Calculated properties

According to r²SCAN, LaNiCN [P4/nmm, No. 129] has an Im ε$_{inter}$ at ħω = 3 eV of 10 and an Im ε$_{inter}$ at ħω = 5 eV of 5.3.
At the r²SCAN level, 4H-Au shows an Im ε$_{inter}$ at ħω = 0.5 eV of 2.3, an Im ε$_{inter}$ at ħω = 0.75 eV of 2.4, an Im ε$_{inter}$ at ħω = 1 eV of 1.4, an Im ε$_{inter}$ at ħω = 1.25 eV of 6.4, an Im ε$_{inter}$ at ħω = 1.5 eV of 2.0 and an Im ε$_{inter}$ at ħω = 2 eV of 2.2.
According to r²SCAN, Ta$_{12}$Sn$_{3}$Bi [Pmmm, No. 47] has an Im ε$_{inter}$ at ħω = 3 eV of 18 and an Im ε$_{inter}$ at ħω = 5 eV of 13.
According to r²SCAN, Hf$_{3}$Ti$_{2}$Ge$_{3}$ [P6$_{3}$/mcm, No. 193] has an Im ε$_{inter}$ at ħω = 0.5 eV of 44, an Im ε$_{inter}$ at ħω = 0.75 eV of 34, an Im ε$_{inter}$ at ħω = 1 eV of 24, an Im ε$_{inter}$ at ħω = 1.25 eV of 21, an Im ε$_{inter}$ at ħω = 1.5 eV of 18 and an Im ε$_{inter}$ at ħω = 2 eV of 23.
According to r²SCAN, SrCuZnGa [R3m, No. 160] has an Im ε$_{inter}$ at ħω = 3 eV of 6.2 and an Im ε$_{inter}$ at ħω = 5 eV of 5.4.
At the r²SCAN level, SrCa$_{2}$SnO [P4/mmm, No. 123] shows an Im ε$_{inter}$ at ħω = 3 eV of 10 and an Im ε$_{inter}$ at ħω = 5 eV of 5.5.
At the r²SCAN level, Mg$_{3}$AgIn$_{12}$ [P4/mmm, No. 123] shows an Im ε$_{inter}$ at ħω = 3 eV of 4.3 and an Im ε$_{inter}$ at ħω = 5 eV of 1.1.
At the r²SCAN level, Zr$_{3}$IrPt$_{2}$Al$_{3}$ [P-62m, No. 189] shows an Im ε$_{inter}$ at ħω = 0.5 eV of 57, an Im ε$_{inter}$ at ħω = 0.75 eV of 45, an Im ε$_{inter}$ at ħω = 1 eV of 42, an Im ε$_{inter}$ at ħω = 1.25 eV of 31, an Im ε$_{inter}$ at ħω = 1.5 eV of 22 and an Im ε$_{inter}$ at ħω = 2 eV of 19.
According to r²SCAN, Sr$_{2}$PdAu$_{3}$Ga$_{4}$ [P-4m2, No. 115] has an Im ε$_{inter}$ at ħω = 0.5 eV of 70, an Im ε$_{inter}$ at ħω = 0.75 eV of 60, an Im ε$_{inter}$ at ħω = 1 eV of 44, an Im ε$_{inter}$ at ħω = 1.25 eV of 31, an Im ε$_{inter}$ at ħω = 1.5 eV of 23 and an Im ε$_{inter}$ at ħω = 2 eV of 15.
According to r²SCAN, Ba$_{3}$Ag$_{4}$In$_{2}$ [C2/m, No. 12] has an Im ε$_{inter}$ at ħω = 3 eV of 5.4 and an Im ε$_{inter}$ at ħω = 5 eV of 4.5.
At the r²SCAN level, Sm$_{3}$Ga [Pm-3m, No. 221] shows an Im ε$_{inter}$ at ħω = 0.5 eV of 13, an Im ε$_{inter}$ at ħω = 0.75 eV of 36, an Im ε$_{inter}$ at ħω = 1 eV of 31, an Im ε$_{inter}$ at ħω = 1.25 eV of 28, an Im ε$_{inter}$ at ħω = 1.5 eV of 37 and an Im ε$_{inter}$ at ħω = 2 eV of 28.
At the r²SCAN level, Ti$_{2}$GaGe [P2$_{1}$/m, No. 11] shows an Im ε$_{inter}$ at ħω = 3 eV of 13 and an Im ε$_{inter}$ at ħω = 5 eV of 12.
According to r²SCAN, FeCoGa$_{2}$ [P4/mmm, No. 123] has an Im ε$_{inter}$ at ħω = 0.5 eV of 39, an Im ε$_{inter}$ at ħω = 0.75 eV of 42, an Im ε$_{inter}$ at ħω = 1 eV of 44, an Im ε$_{inter}$ at ħω = 1.25 eV of 31, an Im ε$_{inter}$ at ħω = 1.5 eV of 24 and an Im ε$_{inter}$ at ħω = 2 eV of 13.
At the r²SCAN level, La$_{2}$Pd$_{6}$Ga [R-3m, No. 166] shows an Im ε$_{inter}$ at ħω = 3 eV of 15 and an Im ε$_{inter}$ at ħω = 5 eV of 9.7.
At the r²SCAN level, MgScS$_{2}$ [R-3m, No. 166] shows an Im ε$_{inter}$ at ħω = 0.5 eV of 3.8, an Im ε$_{inter}$ at ħω = 0.75 eV of 1.8, an Im ε$_{inter}$ at ħω = 1 eV of 1.2, an Im ε$_{inter}$ at ħω = 1.25 eV of 1.2, an Im ε$_{inter}$ at ħω = 1.5 eV of 1.2 and an Im ε$_{inter}$ at ħω = 2 eV of 0.97.
At the r²SCAN level, TmAu$_{2}$ [I4/mmm, No. 139] shows an Im ε$_{inter}$ at ħω = 3 eV of 10 and an Im ε$_{inter}$ at ħω = 5 eV of 8.5.
According to r²SCAN, ordered EuCd$_{0.5}$Zn$_{0.5}$ [P4/mmm, No. 123] has an Im ε$_{inter}$ at ħω = 0.5 eV of 51, an Im ε$_{inter}$ at ħω = 0.75 eV of 51, an Im ε$_{inter}$ at ħω = 1 eV of 29, an Im ε$_{inter}$ at ħω = 1.25 eV of 27, an Im ε$_{inter}$ at ħω = 1.5 eV of 15 and an Im ε$_{inter}$ at ħω = 2 eV of 10.
According to r²SCAN, SrIrCuGa [R3m, No. 160] has an Im ε$_{inter}$ at ħω = 3 eV of 8.0 and an Im ε$_{inter}$ at ħω = 5 eV of 3.6.
According to r²SCAN, SrLa$_{2}$Pd$_{2}$ [P4/mbm, No. 127] has an Im ε$_{inter}$ at ħω = 0.5 eV of 71, an Im ε$_{inter}$ at ħω = 0.75 eV of 44, an Im ε$_{inter}$ at ħω = 1 eV of 34, an Im ε$_{inter}$ at ħω = 1.25 eV of 25, an Im ε$_{inter}$ at ħω = 1.5 eV of 19 and an Im ε$_{inter}$ at ħω = 2 eV of 16.
According to r²SCAN, W$_{2}$Ru$_{5}$Ir [I4/mmm, No. 139] has an Im ε$_{inter}$ at ħω = 3 eV of 30 and an Im ε$_{inter}$ at ħω = 5 eV of 13.
At the r²SCAN level, AgGa$_{2}$ [P4/mmm, No. 123] shows an Im ε$_{inter}$ at ħω = 0.5 eV of 22, an Im ε$_{inter}$ at ħω = 0.75 eV of 26, an Im ε$_{inter}$ at ħω = 1 eV of 41, an Im ε$_{inter}$ at ħω = 1.25 eV of 40, an Im ε$_{inter}$ at ħω = 1.5 eV of 34 and an Im ε$_{inter}$ at ħω = 2 eV of 25.
According to r²SCAN, Ba$_{3}$In$_{2}$Sn$_{4}$ [C2/m, No. 12] has an Im ε$_{inter}$ at ħω = 3 eV of 17 and an Im ε$_{inter}$ at ħω = 5 eV of 5.4.
According to r²SCAN, Sc$_{3}$Al [Immm, No. 71] has an Im ε$_{inter}$ at ħω = 0.5 eV of 45, an Im ε$_{inter}$ at ħω = 0.75 eV of 35, an Im ε$_{inter}$ at ħω = 1 eV of 30, an Im ε$_{inter}$ at ħω = 1.25 eV of 22, an Im ε$_{inter}$ at ħω = 1.5 eV of 20 and an Im ε$_{inter}$ at ħω = 2 eV of 21.
According to r²SCAN, SrAu$_{2}$Ge [Cmcm, No. 63] has an Im ε$_{inter}$ at ħω = 3 eV of 15 and an Im ε$_{inter}$ at ħω = 5 eV of 4.9.